First-principles data

According to HSE06, interstitial Cu in BN (F-43m) (charge +1) (remark: from a small supercell, whose images affect the defect strongly) has a Cu–N interatomic distance (3 closest N neighbours) of 1.76 Å, a stretching force constant between copper and each of its 3 nearest nitrogen atoms of 25.1 eV/Å², a Cu–B interatomic distance (3 closest B neighbours) of 1.81 Å and a stretching force constant between copper and each of its 3 nearest boron atoms of 14.1 eV/Å².